- Au4Ca2Ba2As3P in Cm, #8, pressurized to 1 GPa: r2SCAN V/N 24.0 A^3/atom
- NiCo3 in Pm-3m, #221, pressurized to 4.5 GPa: PET-OMat-S (machine-learned potential) V/N 10.5 A^3/atom
- ordered K0.75Rb0.25F2 in Immm, #71: r2SCAN V/N 16.9 A^3/atom
- SnGa2Cu2 in P-3m1, #164: LDA V/N 16.7 A^3/atom